compound, case, functional, remark, energy barrier with respect to the adsorbed state [eV], transition-state energy relative to the separated reactants [eV]
amorphous SiO2 with 4.1×10¹⁴ OH/cm², "reaction OH* + nPrCOOH → C4H7O2* + H2O (nPrCOOH = butanoic acid), supercell area of 1.45 nm²", rev-vdW-DF2//r²SCAN+rVV10, r2SCAN+rVV10 missed its lab check on barriers; one patch of a glass that a learned potential made; the slab has a lower form, 1.06, -0.18
adsorbate-free Si(100) with p(2×2) dimer buckling, "reaction SiHCl3 → SiHCl2* + Cl*, supercell area of 1.18 nm²", optB88-vdW//r²SCAN+rVV10, r2SCAN+rVV10 missed its lab check on barriers; a lower path may exist, 0.24, -0.30